Calculated properties

optB88-vdW//rev-vdW-DF2 run on cyclo-CH2CHCHCHCHCHCHCH adsorbed on Rh(100) (remark: the same calculation in rev-vdW-DF2 missed its lab check) finished: reaction energy of formation from gaseous CH4 and gaseous H2 = 5.82 eV
DD-PBE0 run on N-for-O substitution in amorphous Ga-Zn oxide with 2 Ga to every 1 Zn, O site, originally CN = 3 with r(O–Ga) = 1.80, 1.84 Å and r(O–Zn) = 2.13 Å, E_C − E_F = 0, w.r.t. ½N2 and ½O2 (remark: a learned potential made the glass; not checked against measurements, and a related check on crystals missed; a single hole may be bound too weakly; one site in one model; includes a lasting rearrangement of the glass) finished: energy of formation for charge state 0 = 4.31 eV
HISS run on H interstitial near the Ge(001) interface with GeO2, a-GeO2 at 1.9 Å from interface 2, q = +1 with 1 bonded O, q = -1 with 1 bonded Ge, Fermi level at E_V(Ge), against gas-phase H2 molecules (remark: one site in one model; its rebonding leaves an atom further out short of a bond; not checked against measurements) finished: formation energy for a defect charge of -1 = 1.60 eV
optB88-vdW//rev-vdW-DF2 run on Al(CH3CH(CH2)CH3)3I adsorbed on Al/Cu-terminated η2-CuAl(001) (axes b < c < a) (remark: the same calculation in rev-vdW-DF2 missed its lab check) finished: E_form using solid Al and CH4, HI and H2 gases as references = 4.18 eV
optB88-vdW//rev-vdW-DF2 run on CH3N adsorbed on the Pt(111) surface (remark: the same calculation in rev-vdW-DF2 missed its lab check) finished: reaction energy to form it from the gases CH4, NH3 and H2 = 0.77 eV
optB88-vdW//rev-vdW-DF2 run on atomic H adsorbed on Al/Ni-terminated NiAl(110) precovered with 3.2 CH2CHCH2 per nm², 0.94 nm² cell (remark: the same calculation in rev-vdW-DF2 missed its lab check on clean surfaces; the layer rearranges into a lower form than its reference) finished: ΔE_f (vs. H2(g)) = -0.34 eV, adsorption energy penalty vs. the clean surface (positive = weaker binding) = -0.09 eV
HSE06 run on F-for-O substitution in amorphous In-Ga oxide with 1 In to every 1 Ga, mean over sites, E_F = E_CBM, vs. ½F2 and ½O2 (remark: a learned potential made the glass; not checked against measurements; some sites trap no further electrons) finished: energy of formation for charge state +1 = -0.76 eV
rev-vdW-DF2 run on SiBrCl2 adsorbed on the Si-terminated HfSi(210) surface (b < c < a) (remark: this method missed its lab check; some starts fell apart, so it may be short-lived) finished: formation energy ΔE_f with respect to gaseous HCl, SiH4, HBr and H2 = -4.39 eV
r²SCAN+rVV10//rev-vdW-DF2 run on RuH(PF3)3 adsorbed on Al/Ru-terminated RuAl(110) (remark: the same calculation in rev-vdW-DF2 missed its lab check; some starts fell apart, so it may be short-lived; the slab's lower magnetic state isn't used) finished: E_form using solid Ru and HF, PH3 and H2 gases as references = -8.99 eV
HISS run on Ge on Hf's site near the interface of amorphous HfO2 on amorphous SiO2, 0.1 Å into the amorphous HfO2 from interface 2, at a site bonded to 7 O, Fermi level at the VBM of amorphous HfO2, against Ge and hcp Hf (remark: one site in one model; includes a wider rearrangement of the stack; not converged with the cell's size; a hybrid's energy for a metal is a doubtful reference; not checked against measurements) finished: formation energy for a defect charge of -2 = 14.25 eV
HISS run on H interstitial near the Si(111) interface with Si3N4, 0.3 Å into the Si from interface 1, bonded to 1 N at charge +1, bonded to 1 Si at charge -1, Fermi level at the VBM of Si, against H2 molecules (remark: one site in one model; its depth differs with its charge; not checked against measurements) finished: formation energy for a defect charge of +1 = -0.85 eV
HISS run on Zn on Hf's site near the interface of amorphous HfO2 on amorphous InGa3Zn2O8, 0.9 Å into the amorphous HfO2 from interface 2, at a site bonded to 6 O, Fermi level at the VBM of amorphous InGa3Zn2O8, against hcp Zn and hcp Hf (remark: one site in one model; includes a wider rearrangement of the stack; not converged with the cell's size; a hybrid's energy for a metal is a doubtful reference; not checked against measurements) finished: formation energy for a defect charge of +2 = 6.43 eV, formation energy for a defect charge of +1 = 8.09 eV
rev-vdW-DF2 run on SiI2OC(CH3)(CHC(CH3)(O)) adsorbed on Ni/Si-terminated NiSi(010) (axes b < a < c) (remark: this method missed its lab check) finished: E_f vs. CH4(g), H2O(g), SiH4(g), HI(g) and H2(g) = 0.12 eV
HSE06 run on interstitial O in non-crystalline In-Ga oxide of metal ratio In:Ga = 3:1, mean over 6 sites with 4 In around the defect's anion, Fermi level at the conduction band minimum, against ½O2 (remark: a learned potential made the glass; not checked against measurements, and a related check on crystals missed) finished: energy of formation for charge state -2 = -0.31 eV
HSE06 run on V_N near the SiO2/Al0.25Ga0.75N interface on the polar faces of Al0.25Ga0.75N, 5.9 Å into the Al0.25Ga0.75N from interface 2, the N face, (000-1), of Al0.25Ga0.75N against SiO2, at a site bonded to 2 Al + 2 Ga, Fermi level at the VBM of Al0.25Ga0.75N, against N2 molecules (remark: one site in one model; not converged with the cell's size; an unsure charge correction; not checked against measurements) finished: formation energy for a defect charge of +3 = -0.52 eV, formation energy for a defect charge of +2 = 0.59 eV
r²SCAN+rVV10//rev-vdW-DF2 run on SiH3 on acac-precovered Mo(321) (1.8 acac/nm²), 1.67 nm² cell, acac: acetylacetonate (remark: the same calculation in rev-vdW-DF2 missed its lab check on clean surfaces; the layer has a lower arrangement that the search missed) finished: reaction energy of formation from gaseous SiH4 and gaseous H2 = -2.89 eV
HISS run on interstitial O near the interface of amorphous HfO2 on amorphous In2O3, 2.9 Å into the amorphous In2O3 from interface 2, bonded to 1 Hf + 2 In at charge +1, bonded to 4 In at charge -2, Fermi level at the VBM of amorphous In2O3, against O2 molecules (remark: one site in one model; not converged with the cell's size; not checked against measurements) finished: formation energy for a defect charge of -2 = 5.48 eV
HISS run on N vacancy near the amorphous Al2O3/amorphous Si3N4 interface, 5.2 Å into a-Si3N4 from interface 2, 3 Si neighbors, E_F = E_VBM(a-Si3N4), N2 molecule reference (remark: one site in one model; not checked against measurements) finished: formation energy for a defect charge of +2 = 1.69 eV, formation energy for a defect charge of +1 = 2.37 eV, formation energy for a defect charge of 0 = 5.37 eV, formation energy for a defect charge of -1 = 8.10 eV, formation energy for a defect charge of -2 = 11.92 eV
r²SCAN+rVV10//rev-vdW-DF2 run on Ir(cyclo[C(CH2CH2)CHCHCHCH])(cod) adsorbed on Ir(100), cod: 1,5-cyclooctadiene (remark: the same calculation in rev-vdW-DF2 missed its lab check; an adsorbate's ring lies on the surface, and has nearly left its metal) finished: formation energy referenced to solid Ir and gas-phase CH4 and H2 = 12.02 eV
HISS run on Ge monovacancy in the vicinity of the Si0.75Ge0.25(110)/SiO2 interface with Si0.75Ge0.25 epitaxially strained to Si, 2.6 Å into the Si0.75Ge0.25 from interface 2, at a site bonded to 4 Si, Fermi level at the VBM of Si0.75Ge0.25, against Ge (remark: one site in one model; includes a wider rearrangement of the stack; the defect moves or rebonds away from this site; not converged with the cell's size; not checked against measurements) finished: formation energy for a defect charge of 0 = 3.93 eV
r²SCAN+rVV10//rev-vdW-DF2 run on SiH2Cl adsorbed on the Si-terminated Mo3Si(110) surface pre-covered by 7.4 Br nm⁻², cell cross-section 1.35 nm^2 (remark: the same calculation in rev-vdW-DF2 missed its lab check on clean surfaces) finished: reaction energy to form it from the gases SiH4, HCl and H2 = -0.52 eV, adsorption energy penalty vs. the clean surface (positive = weaker binding) = 1.50 eV
r²SCAN run on interstitial oxygen close to the interface of Al2O3 with the (0001) face of 4H-SiC, 0.4 Å into the amorphous Al2O3 from interface 2, the C face, (000-1), of 4H-SiC against Al2O3, bonded to 3 Si at charge +2, bonded to 2 Al + 1 C at charge -2, Fermi level at the VBM of 4H-SiC, against O2 molecules (remark: one site in one model; includes a wider rearrangement of the stack; the defect moves or rebonds away from this site; its depth differs with its charge; not checked against measurements) finished: formation energy for a defect charge of +2 = -4.03 eV, formation energy for a defect charge of +1 = -2.43 eV
optB88-vdW//rev-vdW-DF2 run on AlH(CH3) adsorbed on the (111) face of Al3Sc terminated by both aluminum and scandium and already bearing 10.3 scandium adatoms per square nanometer, cell cross-section 1.16 nm^2 (remark: the same calculation in rev-vdW-DF2 missed its lab check on clean surfaces; an adsorbed state may be short-lived) finished: E_f relative to Al(s) and CH4(g) = -0.87 eV
r²SCAN run on interstitial O near the interface of SiO2 on 4H-SiC(11-20), 1.1 Å into the 4H-SiC from interface 2, bonded to 2 Si at charge 0, bonded to 2 Si at charge -2, Fermi level at the VBM of 4H-SiC, against O2 molecules (remark: one site in one model; the defect moves or rebonds away from this site; not checked against measurements) finished: formation energy for a defect charge of 0 = 0.49 eV